DFT results

individual Ta atom on the (110) surface of Ir by PBEsol => d_min(adatom–Ir) at the saddle point of the lowest-energy hopping path 2.40 Å, adatom z coordinate at the saddle point of the easiest hop, with the clean surface's topmost atom at z = 0 1.15 Å, QTAIM (Bader) charge at the saddle point of the lowest-barrier hop 1.20 e, abs(μ_spin) on the adatom (Hirshfeld, easiest-hop saddle) 0.00 Bohr magnetons